DFT results

2 atomic planes of hcp Ti(0001) sandwiched between two fcc Rh(111) electrodes, layers named in order from the bottom, domain matching 16:13:16 in surface cells, strain within 1%, close-packed rows offset in azimuth by 14° then 14° relative to the preceding layer, one lead twinned relative to the other / PBEsol + Landauer transport (remark: the same calculation in r2SCAN missed its lab check on sharp joins of pure metals; an idealized interface; a lower structure may exist) / resistance–area product (RA) 1.25 fΩ m² / average electron reflection coefficient 73.5 % / Landauer conductance per unit area 0.5875 ×10¹⁵ S/m²
fragmentation of a free XeF molecule into atomic xenon and the F⁻ anion upon electron capture / r2SCAN-D4//ωB97X-D3(BJ) (remark: not checked against measurements) / thermochemical threshold at 0 K -2.77 eV
gas-phase reaction AlCl2(NiPr2) → AlCl2(NHiPr) + propene / transition-state theory on CCSD(T)//PBE0-D3(BJ) (remark: not checked against measurements) / log10(k∞/s⁻¹) at 200 °C -19.4 / log10(k∞/s⁻¹) at 300 °C -13.7 / log10(k∞/s⁻¹) at 400 °C -9.6
a-InGaZnO (In:Ga:Zn = 3:1:1), Zn atom (with a share of the trapped electrons; neighbours O at 1.89, 1.98 and 2.27 Å; nearest metal Ga at 2.33 Å; 1.76 Å from the defect) at an O vacancy holding one H (charge -1; as H on metal; the missing O was bonded to 2 In and 1 Zn; nearest metals Ga at 1.1 Å, Zn at 1.8 Å, Zn at 2.0 Å, In at 3.3 Å and Zn at 3.4 Å) / DFT (r2SCAN) (remark: such values missed their lab check; a learned potential made the glass; it may ionize in a larger cell; metals trap two of the electrons, and in HSE06 such forms are almost never as stable as charge +1) / nuclear quadrupole coupling constant C_Q of ⁶⁷Zn 35.4 MHz / EFG asymmetry parameter η 0.75
reaction 3 Mo(PF3)6(g) + 2 Si2Cl6(g) → Mo3Si(s) + 3 SiCl4(g) + 18 PF3(g) / optB88-vdW//rev-vdW-DF2 (remark: this method missed its lab check, putting depositions too far uphill) / ΔE_rxn (electronic) 8.33 eV / free energy change of the reaction at 200 °C, 1 bar of each gas -5.38 eV / free energy change of the reaction at 300 °C, 1 bar of each gas -7.95 eV / free energy change of the reaction at 400 °C, 1 bar of each gas -10.47 eV
Ge(111) surface with each topmost Ge atom bonded to one H atom, etch step (*Ge)3GeH + HF(g) + NH3(g) → (*Ge)3GeF + H2(g) + NH3(g) (HF replacing H, with NH3 as the proton's relay), computational cell spanning 1.25 nm² in the surface plane / HSE06-D3(BJ)//r2SCAN+rVV10 (remark: r2SCAN+rVV10 missed its lab check on barriers) / forward barrier from the adsorbed state 1.38 eV / relative TS energy (separated reactants = 0) 0.56 eV / transition-state energy relative to the adsorbed products 1.08 eV
isolated system of one neutral bromine atom and one neutral antimony atom, lowest-lying state found, measured from the free-atom dissociation limit / scalar-relativistic r2SCAN (remark: not checked against measurements) / V(r = 0.3 Å) 10567.2 eV / V(r = 0.35 Å) 7193.3 eV / V(r = 0.4 Å) 5058.6 eV / V(r = 0.45 Å) 3563.2 eV / V(r = 0.5 Å) 2588.0 eV / V(r = 0.6 Å) 1476.0 eV
single Ni atom adsorbed on clean TiN(111) with Ti as the outermost layer / rev-vdW-DF2 (remark: the program warned about an electronic state) / distance to the closest Ti atom at the energetically most favorable site 2.43 Å / elevation above the unadsorbed surface's outermost atom at the energetically lowest site 1.76 Å / Bader charge q in the most favorable site -0.84 e / absolute Hirshfeld spin moment of the adatom at its most stable site 0.19 μ_B
amorphous Al2O3 with 7.2 OH per nm², surface O atom (bonded to S of the adsorbate; 1.1 Å below the adsorbate-free surface's top heavy atom) beside reacted SF4 (split into F2OS (with O from the slab, with no bond to the surface), HF (with H from the slab, with no bond to the surface) and F (on Al)), coverage 0.90 per nm² / r2SCAN+rVV10 (remark: one small patch, and a learned potential made the glass; the surface is metastable, as it has a lower form; other products may be lower) / surface–adsorbate O–S bond length 1.44 Å
second transition state in the aqueous oxidation of the Si-Si bond of SiH2F-SiH3 (a cluster model of silicon) by peracetic acid, 3 further explicit waters, etchant at 1 mol/L, multistep oxidation; at this point: Si-O forms, Si-Si breaks, O-O breaks and 2 H transfers / B3LYP-D4/C-PCM / Si–Si(leaving group) distance 2.450 Å / imaginary frequency magnitude 495 cm^-1
perovskite polymorph of SrTiO₃, (110) film clamped to the lattice of LaNiO3, space group Imm2 / DFT (PBEsol) (remark: not checked against measurements) / total-energy difference (strained minus stress-free cell) 72.5 meV per formula unit / mean in-plane stress σ_∥ (tension positive) -8.7 GPa / in-plane biaxial strain (tensile positive) -2.50 %
hydroxylated m-HfO₂(-111) with 2.3 terminal and 2.3 bridging OH groups per nm², reaction O-H* + SiMe3(NMe2) → O-SiMe3* + HNMe2 (first ligand exchange), cell cross-section 1.31 nm² parallel to the surface / r2SCAN+rVV10 (remark: not checked against measurements) / pre-reaction adsorption energy, negative when bound -1.25 eV
the gas-phase dissociation Ni(acac)2⁻ → Ni(acac)⁻ + acac, acac: acetylacetonato / ωB97M-V//ωB97X-D3(BJ) (remark: not checked against measurements; the double hybrid and the other functionals disagree) / energy of dissociation at 0 K 4.46 eV
a-InGaZnO (In:Ga:Zn = 4:2:3), Ga atom (bonded to 4 O; 3.94 Å from the defect) at interstitial H (charge +1; as a hydroxyl; nearest metals Ga at 2.5 Å, In at 2.5 Å, In at 2.6 Å, Ga at 2.7 Å and In at 2.8 Å) / DFT (r2SCAN) (remark: not checked against measurements; a learned potential made the glass; without the cell's charged background, about 0.2 eV higher per unit of positive charge; with the core hole its sign may differ) / initial-state chemical shift of the Ga 1s binding energy from its mean in the defect-free film -0.07 eV / Ga 1s binding energy shift without final-state effects, relative to the same atom in the absence of the defect -0.06 eV
HfGa₂ (#141), relaxed using the r2SCAN functional / DFT (r2SCAN) / (ρ₀λ)_a, constant mean free path 15.3 ×10⁻¹⁶ Ω m² / resistivity–mean free path product for transport along c, constant-λ approximation 28.3 ×10⁻¹⁶ Ω m² / resistivity × mean free path (constant MFP, based on direction-averaged conductivity) 18.0 ×10⁻¹⁶ Ω m²
decomposition of surface-bound Nb(CH₃O)₅ to surface-bound Nb(CH₃O)₄ and CH₃O on silicon-terminated NbSi₂(10-12) / RPBE//rev-vdW-DF2 (remark: the saddle has no imaginary mode on a rigid slab; the top lies below the separated reactants or products) / forward activation barrier from the adsorbed reactant -0.05 eV / E_TS − E(gas-phase reactant) -0.13 eV
a-InGaZnO₄ cooled at a rate of 270 × 10¹² K/s, O atom (bonded to 2 In, 1 Ga and 1 Zn at 1.83 to 2.40 Å), undefected host, quenched structure no. 6 / LAK on r2SCAN geometries (remark: such values missed their lab check; a learned potential made the glass) / ¹⁷O quadrupole coupling constant (C_Q) 2.35 MHz
gaseous MoCl2(NCMe)2⁺, quartet, cation of: bis(acetonitrile)dichloromolybdenum / r2SCAN-D4//ωB97X-D3(BJ) / E_elec(S = 1/2) − E_elec(S = 3/2) 0.33 eV
the gas-phase dissociative ionization e⁻ + Nb(O)Me3 → NbMe3⁺ + O + 2 e⁻ / PBE0-D3(BJ)//ωB97X-D3(BJ) (remark: not checked against measurements) / thermochemical threshold at 0 K 14.21 eV
a-InGaZnO (In:Ga:Zn = 1:1:4), In atom (bonded to 5 O; 3.74 Å from the defect) at an O vacancy (charge +2; the missing O was bonded to 1 In, 1 Ga and 1 Zn; nearest metals In at 2.3 Å, Zn at 2.5 Å, Ga at 2.7 Å, In at 3.4 Å and In at 3.5 Å) / DFT (r2SCAN) (remark: such values missed their lab check, which had only other elements; a learned potential made the glass) / ¹¹⁵In quadrupolar coupling constant C_Q -150 MHz / EFG asymmetry parameter η 0.68
monoclinic Ga₂O₃, substitutional As impurity at the O site (AsO), charge +2, spin 1/2, on the O site with 3 Ga at a mean 1.91 Å, about C1 symmetry, nucleus: As with 1 O at 1.83 Å and 2 Ga at 2.31 to 2.48 Å, part of the defect and with the most spin / hybrid DFT (HSE06) (remark: this charge is never the stable one; the isotropic part lacks core polarization; in a test radical the isotropic part was over 25% off the all-electron value) / ⁷⁵As isotropic hyperfine coupling constant a_iso 59.5 MHz / ⁷⁵As anisotropic hyperfine constant b (A∥ = a + 2b) 240 MHz
polar orthorhombic (Pca21) HfO₂ with Ce on 6.25% of the cation sites, (111) film, -3% biaxial strain, Hf₃₀Ce₂O₆₄ SQS cell, single domain, axis 1 = long axis, axis 3 ∥ P (fluorite reference) / r2SCAN+rVV10 (remark: not checked against measurements) / piezoelectric stress constant e33 -2.13 C m⁻² / piezoelectric stress constant e31 -1.15 C m⁻² / piezoelectric stress constant e32 -1.65 C m⁻² / piezoelectric stress constant e15 -0.07 C m⁻² / piezoelectric stress constant e24 0.76 C m⁻²
a free-standing (001) film of 6 cation layers cut from antipolar orthorhombic (Pbca) ZrO2, indexed on a 10.1 × 5.3 × 5.1 Å cell, with 5 H2O taken up on each face per 53 Å² cell / LDA on r2SCAN+rVV10 geometries (remark: the same calculation in r2SCAN+rVV10 missed its lab check) / γ_surf (mean of both faces, relative to the crystal and free H2O at 0 K) -0.9 J m-2 / adsorption energy per H₂O relative to the bare film (negative if favorable) -1.859 eV
amorphous In-Ga-Zn oxide (In:Ga:Zn = 2:1:1), Ga atom (neighbours O at 1.79, 1.85, 1.87 and 1.88 Å; nearest metal In at 2.99 Å), defect-free, quenched sample 7 / DFT (r2SCAN) (remark: not checked against measurements; a learned potential made the glass) / initial-state chemical shift of the Ga 1s binding energy from its mean in the defect-free film -0.10 eV
Sn adatom on free-standing 1H-WS₂ monolayer with a W monovacancy, at the global energy minimum / r2SCAN+rVV10 / vertical distance from the sheet midplane 0.00 Å / Sn Bader charge 1.63 e / closest Sn–S distance 2.51 Å / closest Sn–W distance 3.21 Å
anatase TiO₂ (112) (bulk I41/amd, free-standing slab, 6 cation layers), 2 Cl in place of one O, substitution density 1 per 29 Å² on each surface / r2SCAN+rVV10 (remark: not checked against measurements) / cation Bader charge averaged over cation layer 1 on both sides (layer 1 = outermost) 2.22 e / cation Bader charge averaged over cation layer 2 on both sides (layer 1 = outermost) 2.35 e / cation Bader charge averaged over cation layer 3 on both sides (layer 1 = outermost) 2.35 e
cubic Y₂O₃ (#206), substitutional Al impurity at the Y site (AlY), 0 charge state, on the yttrium site with 6 oxygen neighbors between 2.25 and 2.33 Å / DFT (r2SCAN) / avg. Bader charge (2 O sites, 1.8 Å from defect center) -1.56 e / avg. Bader charge (2 O sites, 1.9 Å from defect center) -1.57 e / avg. Bader charge (2 O sites, 2.8 Å from defect center) -1.44 e / avg. Bader charge (2 Y sites, 3.5 Å from defect center) 2.19 e / avg. Bader charge (2 Y sites, 3.6 Å from defect center) 2.21 e / avg. Bader charge (2 Y sites, 3.7 Å from defect center) 2.19 e
adsorbed SiH₄ on Si/Ti-terminated Ti₅Si₃(0001) / detailed balance with unit sticking on r2SCAN+rVV10//rev-vdW-DF2 (remark: the same calculation in rev-vdW-DF2 missed its lab check on binding energies; run without spin, with rev-vdW-DF2's change with spin added; the program warned about an electronic state) / log10 of the thermal desorption rate constant k_des in s⁻¹ at 200 °C -10.7 / log10 of the thermal desorption rate constant k_des in s⁻¹ at 300 °C -6.0 / log10 of the thermal desorption rate constant k_des in s⁻¹ at 400 °C -2.7
gaseous GeH2Br2⁻, doublet, anion of: dibromogermane / ωB97X-D3(BJ) / zero-point energy 0.433 eV / lowest vibrational frequency in the harmonic approximation 76 cm^-1 / highest harmonic vibrational frequency 2077 cm^-1
amorphous tin-zinc oxide with a cation ratio of Sn:Zn = 1:1 / DFT (r2SCAN) (remark: a learned potential made the glass; not checked against measurements; sensitive to soft modes) / ionic part of the static dielectric constant 9.7
gas-phase reaction ZrCl3(NMe2) → ZrCl2(NMe2) + Cl / ωB97M-V//PBE0-D3(BJ) (remark: not checked against measurements) / BDE_298 487.5 kJ mol⁻¹ / free energy change ΔG for the reaction at 298 K, 1 bar 448 kJ mol⁻¹ / free energy change ΔG for the reaction at 500 K, 1 bar 421 kJ mol⁻¹ / free energy change ΔG for the reaction at 700 K, 1 bar 394 kJ mol⁻¹
SiO₂ on the {0001} faces of 4H-SiC, interstitial C (charge +2; 2.3 Å into the 4H-SiC from the interface at the C face (000-1) of 4H-SiC; nearest its centre are C at 0.0 Å, C at 1.3 Å and C at 1.3 Å) in a stack / PBEsol on HSE06 geometries (remark: atoms' shifts narrowly missed their lab check; one small model of the interface) / initial-state ΔBE(Si 2p) due to the defect (avg. of 2 atoms, 3.3 Å from defect center) 0.93 eV